| formula | space group | case | method | remark | total reaction energy per atom removed [eV] |
|---|---|---|---|---|---|
| bulk solid HfF4 | C2/c | etch reaction HfF4(s) + 4 CH3OH(g) → Hf(OCH3)4(g) + 4 HF(g) | rev-vdW-DF2//r2SCAN+rVV10 | only r2SCAN+rVV10 has a lab check's verdict | 3.75 |
| α-AlF3(01-12) at its fivefold site | - | reaction Al* + 3 F* + 2 CH4(g) → Al vacancy + AlF(CH3)2(g) + 2 HF(g) at a top Al atom (originally bonded to 5 F), 1.92 nm² cell | HSE06-D3(BJ)//r2SCAN+rVV10 | r2SCAN+rVV10 missed its lab check on which materials etch | 8.77 |